{"formula": "the reaction Zn(C2H5)* + IrCl3* → Zn(C2H5)Cl* + IrCl2* on Ir(111)", "xc": "harmonic transition-state theory on rev-vdW-DF2", "remark": "this method missed its lab check on barriers", "log10 of the forward rate constant in s⁻¹ (200 °C, per site at unit coverages)": 5.7, "log10 of the forward rate constant in s⁻¹ (300 °C, per site at unit coverages)": 7.0, "log10 of the forward rate constant in s⁻¹ (400 °C, per site at unit coverages)": 7.9}
{"formula": "reaction of SiBr4 with Si2H6 to form SiH3SiBr3 and SiH3Br in the gas phase", "xc": "transition-state theory with Eckart tunneling on PW6B95-D3(BJ)//ωB97X-D3(BJ)", "remark": "not checked against measurements", "log10 of the rate constant in cm³ molecule⁻¹ s⁻¹ (100 °C, high-pressure limit)": -46.6, "log10 of the rate constant in cm³ molecule⁻¹ s⁻¹ (200 °C, high-pressure limit)": -39.7, "log10 of the rate constant in cm³ molecule⁻¹ s⁻¹ (300 °C, high-pressure limit)": -35.2, "log10 of the rate constant in cm³ molecule⁻¹ s⁻¹ (400 °C, high-pressure limit)": -32.0}
{"formula": "hydroxylated m-ZrO2(001), OH_br density = 7.5 nm⁻² (br = bridging)", "case": "reaction O-H* + O-HfCl3* → (O)2HfCl2* + HCl (later ligand exchange; following O-H* + HfCl4 → O-HfCl3* + HCl; the grafted Hf is bonded to two O and one OH of the surface), 1.07 nm² surface cell", "xc": "r2SCAN+rVV10", "remark": "the saddle may be that of another motion", "H-Cl distance at the transition state (a bond that the reaction forms) [Å]": 1.29, "O-H distance at the transition state (a bond that the reaction breaks) [Å]": 4.36, "Zr-Cl distance at the transition state (a bond that the reaction breaks) [Å]": 6.03, "Hf-Cl distance at the transition state (a bond that the reaction breaks) [Å]": 2.91, "lower bound on the transition state's imaginary frequency [cm-1]": 162}
{"formula": "clean (110) facet of W", "case": "reaction MoCl5 → MoCl4* + Cl* at a full inhibitor layer of 1,3-dimethylimidazol-2-ylidene (bound by IMe → C5H7N2* + ½ H2; 3.4 per nm²), less one molecule per cell,, 1.48 nm² supercell", "xc": "r2SCAN+rVV10", "remark": "an unconfirmed saddle", "Bader charge of the reacting Mo atom at the transition state [e]": 0.95, "Bader charge of the reacting Cl atom at the transition state [e]": -0.65}
{"formula": "a-InGaZnO (In:Ga:Zn = 2:1:2)", "case": "H atom (neighbours Ga at 1.68 Å (which has 4 O), Zn at 1.94 Å (3 O), In at 2.36 Å (5 O); nearest O at 2.75 and 2.79 Å) at an O vacancy holding one H (charge +1; as H on metal; the missing O was bonded to 1 In, 1 Ga and 1 Zn; nearest metals Ga at 1.8 Å, Zn at 1.9 Å, In at 2.2 Å, In at 3.5 Å and Ga at 3.5 Å)", "xc": "r2SCAN meta-GGA", "remark": "such values missed their lab check, which had only other elements; a learned potential made the glass", "quadrupole coupling C_Q of ²H [MHz]": 0.058, "field-gradient asymmetry η": 0.39}
{"formula": "Rh(CH3)(CO)2* + H* → Rh(CO)2* + CH4* step on the (211) surface of Rh", "xc": "harmonic transition-state theory on RPBE//rev-vdW-DF2", "log10 of the forward rate constant in s⁻¹ (200 °C, per site at unit coverages)": 6.9, "log10 of the forward rate constant in s⁻¹ (300 °C, per site at unit coverages)": 8.0, "log10 of the forward rate constant in s⁻¹ (400 °C, per site at unit coverages)": 8.8, "log10 of the backward rate constant in s⁻¹ (300 °C, per site at unit coverages)": 4.8}
{"formula": "ZrO2 in the antipolar Pbca structure, dual-substituted on the cation sublattice with 6.25% Ga and 6.25% Nb", "case": "σ = 0, single SQS configuration, Zr28Ga2Nb2O64", "xc": "r2SCAN+rVV10", "volume per cation site [Å³]": 33.13}
{"formula": "SiOCH model surface of methylated a-SiO2 (2.8 Si-CH3/nm², 1.4 OH/nm²)", "case": "reaction OH* + triazole → C2H2N3* + H2O (triazole = 1,2,4-triazole), 1.45 nm² surface unit cell, gas-phase pressure of 10 Pa", "xc": "transition-state theory on HSE06-D3(BJ)//r2SCAN+rVV10", "remark": "r2SCAN+rVV10 missed its lab check on sticking probabilities; one patch of a glass that a learned potential made; the slab may have a lower form", "Arrhenius activation energy of the reaction from the adsorbed state (250 °C) [eV]": 1.53, "log10 of the rate constant of the reaction from the adsorbed state in s⁻¹ (250 °C)": -2.7, "log10 of the reverse rate constant in s⁻¹ (250 °C)": 8.3, "log10 of the reaction probability per collision (250 °C)": -10.8}